DFT results

- non-crystalline Hf0.69Sc0.31O1.274N0.381: r2SCAN+rVV10 (remark: a learned potential made the glass; this method failed its lab check; its conductivities tend to be low) κ_AF(600 K) 0.985 W/(m·K)
- non-crystalline 61.3Ta2O5·22.6TiO2·16.1SiO2: r2SCAN+rVV10 (remark: a learned potential made the glass; this method failed its lab check; its conductivities tend to be low) κ_AF(100 K) 0.360 W/(m·K), κ_AF(150 K) 0.484 W/(m·K), κ_AF(200 K) 0.574 W/(m·K), κ_AF(250 K) 0.640 W/(m·K), κ_AF(400 K) 0.757 W/(m·K), κ_AF(500 K) 0.798 W/(m·K)
- non-crystalline 54In2O3·23Ga2O3·23SnO2: r2SCAN+rVV10 (remark: a learned potential made the glass; this method failed its lab check; its conductivities tend to be low) κ_AF(100 K) 0.434 W/(m·K), κ_AF(150 K) 0.572 W/(m·K), κ_AF(200 K) 0.668 W/(m·K), κ_AF(250 K) 0.734 W/(m·K), κ_AF(400 K) 0.836 W/(m·K), κ_AF(500 K) 0.866 W/(m·K)
- amorphous Si68Al19Zr13 oxide: r2SCAN+rVV10 (remark: a learned potential made the glass; the cells have voids; this method failed its lab check; its conductivities tend to be low) κ_AF(100 K) 0.423 W/(m·K), κ_AF(150 K) 0.580 W/(m·K), κ_AF(200 K) 0.689 W/(m·K), κ_AF(250 K) 0.768 W/(m·K), κ_AF(400 K) 0.910 W/(m·K), κ_AF(500 K) 0.962 W/(m·K)
- amorphous C70Si30 at 2.154 g/cm³: r2SCAN+rVV10 (remark: a learned potential made the glass; this method failed its lab check; its conductivities tend to be low) κ_AF(100 K) 0.404 W/(m·K), κ_AF(150 K) 0.625 W/(m·K), κ_AF(200 K) 0.786 W/(m·K), κ_AF(250 K) 0.903 W/(m·K), κ_AF(400 K) 1.10 W/(m·K), κ_AF(500 K) 1.17 W/(m·K)
- amorphous Ti85Bi10W5 oxide: r2SCAN+rVV10 (remark: a learned potential made the glass; this method failed its lab check; its conductivities tend to be low) κ_AF(100 K) 0.458 W/(m·K), κ_AF(150 K) 0.688 W/(m·K), κ_AF(200 K) 0.856 W/(m·K), κ_AF(250 K) 0.977 W/(m·K), κ_AF(400 K) 1.17 W/(m·K), κ_AF(500 K) 1.23 W/(m·K)
- non-crystalline 50SnO2·33.7GeO2·16.3In2O3: r2SCAN+rVV10 (remark: a learned potential made the glass; this method failed its lab check; its conductivities tend to be low) κ_AF(100 K) 0.408 W/(m·K), κ_AF(150 K) 0.540 W/(m·K), κ_AF(200 K) 0.632 W/(m·K), κ_AF(250 K) 0.696 W/(m·K), κ_AF(400 K) 0.798 W/(m·K), κ_AF(500 K) 0.830 W/(m·K)
- non-crystalline Ge27As43Te30: r2SCAN+rVV10 (remark: a learned potential made the glass; this method failed its lab check; its conductivities tend to be low) κ_AF(600 K) 0.159 W/(m·K)